CH2NH adspecies on the Al termination of Ni2Al3(10-11)
functional: detailed balance with unit sticking on r2SCAN+rVV10//rev-vdW-DF2
remark: the same calculation in rev-vdW-DF2 missed its lab check on binding energies
log10 of the rate constant for desorption in s⁻¹ at 200 °C: -11.3
log10 of the rate constant for desorption in s⁻¹ at 300 °C: -6.3
log10 of the rate constant for desorption in s⁻¹ at 400 °C: -2.7

PH3 on η2-CuAl(001) with mixed Al/Cu termination (cell axes ordered b < c < a)
functional: detailed balance with unit sticking on optB88-vdW//rev-vdW-DF2
remark: the same calculation in rev-vdW-DF2 missed its lab check on binding energies
log10 of the rate constant for desorption in s⁻¹ at 200 °C: 8.4
log10 of the rate constant for desorption in s⁻¹ at 300 °C: 9.5
log10 of the rate constant for desorption in s⁻¹ at 400 °C: 10.2

Al(hfac)I2 adsorbed on Al/Cu-terminated θ-CuAl2(101), hfac: hexafluoroacetylacetonate
functional: detailed balance with unit sticking on r2SCAN+rVV10//rev-vdW-DF2
remark: the same calculation in rev-vdW-DF2 missed its lab check on binding energies; some starts fell apart, so it may be short-lived
log10 of the rate constant for desorption in s⁻¹ at 200 °C: -2.9
log10 of the rate constant for desorption in s⁻¹ at 300 °C: 0.9
log10 of the rate constant for desorption in s⁻¹ at 400 °C: 3.5